DFT results

Crystal	Symmetry	Case	Theory	Remark	Result
RhAu$_{2}$Bi$_{4}$	C2/m	neutral gold vacancy (V$_{\mathrm{Au}}$) (next to 6 Bi and 2 Rh), 28-atom host supercell	PBEsol	-	average DOS within approximately ±0.4 eV of the Fermi level 0.495 states/eV per atom
Hf$_{5}$MoRu$_{4}$	P4/mmm	(101) surface, 6.3 Å thin film	r2SCAN+SOC	doubtful: it includes the strain energy of another functional's geometry	surface energy 2.9 J/m²
ScBi$_{2}$SbSe$_{6}$	Cm	2D slab, 1 ML	LDA	doubtful	ionization potential 5.9 eV
Ta$_{4}$MnSi	P4/mcc	(101) surface, 7.8 Å thin film	LDA	doubtful: it includes the strain energy of another functional's geometry	surface energy 3.1 J/m²